When BaSrInRh3O8 in R3m, rhombohedral is calculated with PBE0-1/3 (remark: doubtful: the cell and its end members may not have kept one structure), the energy of mixing from Sr2InRh3O8 and Ba2InRh3O8 in the R3m structure is 8.853 meV/atom.